Calculated properties

According to DFT-HSE06, a nearest-neighbor H_i–In_Ga pair in gallium arsenide has an E_bind (positive if bound) for In_Ga (q = 0) + H_i (q = +1) -> (In_Ga-H_i) (q = +1) of -0.03 eV and an E_bind (positive if bound) for In_Ga (q = 0) + H_i (q = -1) -> (In_Ga-H_i) (q = -1) of 0.02 eV.
According to r2SCAN+rVV10, the orthorhombic Sc2SrSe4 (101) surface (Pnma, no. 62) (terminated by Se over ScSe, from the bulk band edges) has an electron affinity (EA) of 4.40 eV.